DFT results

| Crystal | System | Theory | Remark | Result |
|---|---|---|---|---|
| bare TiN(100) slab | reaction C4H7O2* + H2 → nPrCOOH + H* at a full inhibitor layer of butanoic acid (bound by nPrCOOH → C4H7O2* + ½ H2; 5.6 per nm²), lateral cell area 1.78 nm², under 10 Pa of gas | transition-state theory on optB88-vdW//r2SCAN+rVV10 | r2SCAN+rVV10 missed its lab check on layers' densities and losses; other bonds change too; the loss may only thin the layer | log10 of the site-normalised net rate (s⁻¹) at 150 °C, parallel reactions not considered -28.2; log10 of the site-normalised net rate (s⁻¹) at 250 °C, parallel reactions not considered -22.0; log10 of the site-normalised net rate (s⁻¹) at 350 °C, parallel reactions not considered -17.9; log10 of the site-normalised net rate (s⁻¹) at 450 °C, parallel reactions not considered -15.0 |
| amorphous HfO2 with 6.7 OH/nm² | reaction O-H* + HfCl4 → O-HfCl3* + HCl at a full inhibitor layer of 1,2,4-triazole (bound by triazole + OH* → C2H2N3* + H2O; 4.2 per nm²), lateral cell area 1.19 nm², under 10 Pa of gas | transition-state theory on ωB97M-V//r2SCAN+rVV10 | not checked against measurements; from a constrained structure, not a true saddle; one patch of a glass that a learned potential made; with estimated vibrations | log10 of the site-normalised net rate (s⁻¹) at 150 °C, parallel reactions not considered -20.5; log10 of the site-normalised net rate (s⁻¹) at 250 °C, parallel reactions not considered -14.3; log10 of the site-normalised net rate (s⁻¹) at 350 °C, parallel reactions not considered -11.7 |
| amorphous MoO3 with 4.1 OH per nm² (a model of molybdenum's native oxide), carrying the product of O-H* + MoO2(acac)2 → O-MoO2(acac)* + Hacac | reaction MoO2(acac)* + H2 → (MoO2(acac)·H2)* (with its H-H bond parted), 1.46 nm² cell, gas at 10 Pa | transition-state theory on optB88-vdW//r2SCAN+rVV10 | not checked against measurements; from a constrained structure, not a true saddle; one patch of a glass that a learned potential made; the precursor's own reaction is doubtful; with estimated vibrations | log10 of the site-normalised net rate (s⁻¹) at 150 °C, parallel reactions not considered -17.4; log10 of the site-normalised net rate (s⁻¹) at 250 °C, parallel reactions not considered -13.4; log10 of the site-normalised net rate (s⁻¹) at 350 °C, parallel reactions not considered -11.5; log10 of the site-normalised net rate (s⁻¹) at 450 °C, parallel reactions not considered -11.3 |
| bare W(110) | reaction HfCl4 → HfCl3* + Cl* at a full inhibitor layer of butylsilane (bound by SiH3(nBu) → SiC4H11* + ½ H2; 4.7 per nm²), 1.48 nm² cell, gas at 10 Pa | transition-state theory on r2SCAN+rVV10 | not checked against measurements; from a constrained structure, not a true saddle; other bonds change too; the product can fall back, so it assumes a further step that takes 1 s; the top may be a constrained point on the way into the layer; with estimated vibrations | log10 of the site-normalised net rate (s⁻¹) at 150 °C, parallel reactions not considered -16.8; log10 of the site-normalised net rate (s⁻¹) at 250 °C, parallel reactions not considered -16.2; log10 of the site-normalised net rate (s⁻¹) at 350 °C, parallel reactions not considered -15.8 |
| F-terminated amorphous SiO2 (4.1 F nm⁻²) | reaction MoOCl4 → MoOCl3* + Cl* (opening one of the surface's Si-O bonds), lateral cell area 1.45 nm², under 10 Pa of gas | transition-state theory on r2SCAN+rVV10 | this method missed its lab check on sticking probabilities; a higher saddle may lie on the way; one patch of a glass that a learned potential made; the product can fall back, so it assumes a further step that takes 1 s; the product may have a lower form; the slab has a lower form; with estimated vibrations | log10 of the site-normalised net rate (s⁻¹) at 150 °C, parallel reactions not considered -9.1; log10 of the site-normalised net rate (s⁻¹) at 250 °C, parallel reactions not considered -9.6; log10 of the site-normalised net rate (s⁻¹) at 350 °C, parallel reactions not considered -10.3; log10 of the site-normalised net rate (s⁻¹) at 450 °C, parallel reactions not considered -10.8 |
| bare Cu(111) | reaction [C2H3O2]* + Ru(EtCp)(dmpd) → dmpd* + [C2H3O2]Ru(EtCp)* (Ru(EtCp)(dmpd) = (2,4-dimethylpentadienyl)(ethylcyclopentadienyl)ruthenium) at a full inhibitor layer of acetic acid (bound by AcOH → C2H3O2* + ½ H2; 6.7 per nm²), 1.48 nm² cell, gas at 10 Pa | transition-state theory on optB88-vdW//r2SCAN+rVV10 | not checked against measurements; a surface atom is drawn up, over an unknown barrier; from a constrained structure, not a true saddle; the final products' energy is unknown; with estimated vibrations | log10 of the site-normalised net rate (s⁻¹) at 150 °C, parallel reactions not considered -41.7; log10 of the site-normalised net rate (s⁻¹) at 250 °C, parallel reactions not considered -33.9; log10 of the site-normalised net rate (s⁻¹) at 350 °C, parallel reactions not considered -28.6 |
| bare Ru(0001) | reaction Ir(MeCp)(chd) → Ir(MeCp)* + chd* (Ir(MeCp)(chd) = (1,3-cyclohexadiene)(methylcyclopentadienyl)iridium), 1.01 nm² cell, gas at 10 Pa | transition-state theory on r2SCAN+rVV10 | this method missed its lab check on sticking probabilities; crowded by its periodic images; the adsorbed molecule has a nearly broken bond; the saddle covers only part of the step; with estimated vibrations | log10 of the site-normalised net rate (s⁻¹) at 150 °C, parallel reactions not considered -5.3; log10 of the site-normalised net rate (s⁻¹) at 250 °C, parallel reactions not considered -1.5; log10 of the site-normalised net rate (s⁻¹) at 350 °C, parallel reactions not considered 1.0; log10 of the site-normalised net rate (s⁻¹) at 450 °C, parallel reactions not considered 2.8 |
| hydroxylated m-ZrO2(-111) with 4.5 × 10¹⁴ bridging OH/cm² | reaction O-H* + Zr(NMe2)4 → O-Zr(NMe2)3* + HNMe2 (Zr(NMe2)4 = tetrakis(dimethylamido)zirconium) at a full inhibitor layer of aniline (bound by aniline + OH* → C6H6N* + H2O; 2.3 per nm²), less one molecule per cell,, lateral cell area 1.33 nm², under 10 Pa of gas | transition-state theory on r2SCAN+rVV10 | not checked against measurements; other bonds change too; with estimated vibrations | log10 of the site-normalised net rate (s⁻¹) at 150 °C, parallel reactions not considered 4.2; log10 of the site-normalised net rate (s⁻¹) at 250 °C, parallel reactions not considered 4.1; log10 of the site-normalised net rate (s⁻¹) at 350 °C, parallel reactions not considered 4.1 |
| NH2/H-terminated Si(100)-(2×1) (one of each per dimer, all NH2 on the same side of the dimer row) | reaction N-H* + MoO2Cl2 → N-MoOCl2(OH)* at a full inhibitor layer of butanethiol (bound by BuSH + NH2* → C4H9S* + NH3; 3.4 per nm²), less one molecule per cell,, lateral cell area 1.18 nm², under 10 Pa of gas | transition-state theory on optB88-vdW//r2SCAN+rVV10 | not checked against measurements; the product can fall back, so it assumes a further step that takes 1 s; with estimated vibrations | log10 of the site-normalised net rate (s⁻¹) at 250 °C, parallel reactions not considered -9.1; log10 of the site-normalised net rate (s⁻¹) at 400 °C, parallel reactions not considered -10.1; log10 of the site-normalised net rate (s⁻¹) at 550 °C, parallel reactions not considered -10.9 |
| amorphous Al2O3 with 7.2 OH/nm² | reaction Si2H6 → SiH2(SiH3)* + H* (with one of the surface's OH pulled off it and onto the Si, so that the unit has no bond to the surface), lateral cell area 1.11 nm², under 10 Pa of gas | transition-state theory on HSE06-D3(BJ)//r2SCAN+rVV10 | r2SCAN+rVV10 missed its lab check on sticking probabilities; a lower path may exist; a product has no bond to the surface, and might desorb; includes a surface proton's move; one patch of a glass that a learned potential made; the product can fall back, so it assumes a further step that takes 1 s; the saddle may be that of another motion; the slab has a lower form; with estimated vibrations | log10 of the site-normalised net rate (s⁻¹) at 150 °C, parallel reactions not considered -9.4; log10 of the site-normalised net rate (s⁻¹) at 250 °C, parallel reactions not considered -10.2; log10 of the site-normalised net rate (s⁻¹) at 350 °C, parallel reactions not considered -10.7; log10 of the site-normalised net rate (s⁻¹) at 450 °C, parallel reactions not considered -11.1 |
| amorphous WO3 with 4.1 OH/nm² (model of the native oxide on W) | reaction Mo(cht)(CO)3 → C10H7MoO3* + H* (by C-H scission; Mo(cht)(CO)3 = tricarbonyl(cycloheptatriene)molybdenum), lateral cell area 1.46 nm², under 10 Pa of gas | transition-state theory on HSE06-D3(BJ)//r2SCAN+rVV10 | r2SCAN+rVV10 missed its lab check on sticking probabilities; a higher saddle may lie on the way; an unconfirmed saddle; an upper limit; one patch of a glass that a learned potential made; other bonds change too; the product can fall back, so it assumes a further step that takes 1 s; with estimated vibrations | log10 of the site-normalised net rate (s⁻¹) at 150 °C, parallel reactions not considered -19.3; log10 of the site-normalised net rate (s⁻¹) at 250 °C, parallel reactions not considered -18.6; log10 of the site-normalised net rate (s⁻¹) at 350 °C, parallel reactions not considered -18.1; log10 of the site-normalised net rate (s⁻¹) at 450 °C, parallel reactions not considered -17.7 |
| H-terminated Si0.5Ge0.5(100)-(2×1) (one H per dimer atom) | reaction Si-H* + Ru(dmbd)(CO)3 → Si-Ru(CO)3(dmbd·H)* (Ru(dmbd)(CO)3 = tricarbonyl(2,3-dimethylbutadiene)ruthenium), lateral cell area 1.22 nm², under 10 Pa of gas | transition-state theory on r2SCAN+rVV10 | this method missed its lab check on sticking probabilities; one random arrangement of the alloy; the product can fall back, so it assumes a further step that takes 1 s; the saddle may be that of another motion; with estimated vibrations | log10 of the site-normalised net rate (s⁻¹) at 150 °C, parallel reactions not considered -12.3; log10 of the site-normalised net rate (s⁻¹) at 250 °C, parallel reactions not considered -11.8; log10 of the site-normalised net rate (s⁻¹) at 350 °C, parallel reactions not considered -12.1; log10 of the site-normalised net rate (s⁻¹) at 450 °C, parallel reactions not considered -12.3 |
| Cu2O(100) slab with 5.6 bridge-bonded OH per nm² (native Cu oxide model) | reaction O-H* + Ru(EtCp)(dmpd) → O-Ru(dmpd)* + EtCpH (Ru(EtCp)(dmpd) = (2,4-dimethylpentadienyl)(ethylcyclopentadienyl)ruthenium), lateral cell area 1.43 nm², under 10 Pa of gas | transition-state theory on optB88-vdW//r2SCAN+rVV10 | r2SCAN+rVV10 missed its lab check on sticking probabilities; a higher saddle may lie on the way; an upper limit; crowded by its periodic images | log10 of the site-normalised net rate (s⁻¹) at 150 °C, parallel reactions not considered -9.1; log10 of the site-normalised net rate (s⁻¹) at 250 °C, parallel reactions not considered -7.6; log10 of the site-normalised net rate (s⁻¹) at 350 °C, parallel reactions not considered -6.7; log10 of the site-normalised net rate (s⁻¹) at 450 °C, parallel reactions not considered -6.0 |
| clean (110) facet of Mo | reaction [C6H12BO2]* + MoCl5 → Cl* + [C6H12BO2]MoCl4* at a full inhibitor layer of pinacolborane (bound by HBpin → BC6H12O2* + ½ H2; 2.6 per nm²), lateral cell area 1.54 nm², under 10 Pa of gas | transition-state theory on rev-vdW-DF2//r2SCAN+rVV10 | not checked against measurements; each molecule is taken to wait as the bound ion; from a constrained structure, not a true saddle; its electronic state is in doubt; the adsorbed precursor is ionized, so this holds only at about one per cell; the top is only an upper limit; the top may be a constrained point on the way into the layer; with estimated vibrations | log10 of the site-normalised net rate (s⁻¹) at 250 °C, parallel reactions not considered -1.4; log10 of the site-normalised net rate (s⁻¹) at 400 °C, parallel reactions not considered 1.3; log10 of the site-normalised net rate (s⁻¹) at 550 °C, parallel reactions not considered 0.8 |
| (0001) facet of wurtzite-type ZnO bearing 5.6 bridging hydroxyl (OH) groups per square nanometer | reaction Ru(dmbd)(CO)3 → RuC9H10O3* (in which the surface's O-H bond parts; Ru(dmbd)(CO)3 = tricarbonyl(2,3-dimethylbutadiene)ruthenium), lateral cell area 1.08 nm², under 10 Pa of gas | transition-state theory on optB88-vdW//r2SCAN+rVV10 | r2SCAN+rVV10 missed its lab check on sticking probabilities; a lower, reacted state exists; the polar slab has an unscreened field; the product can fall back, so it assumes a further step that takes 1 s | log10 of the site-normalised net rate (s⁻¹) at 150 °C, parallel reactions not considered -4.4; log10 of the site-normalised net rate (s⁻¹) at 250 °C, parallel reactions not considered -6.8; log10 of the site-normalised net rate (s⁻¹) at 350 °C, parallel reactions not considered -8.4; log10 of the site-normalised net rate (s⁻¹) at 450 °C, parallel reactions not considered -9.6 |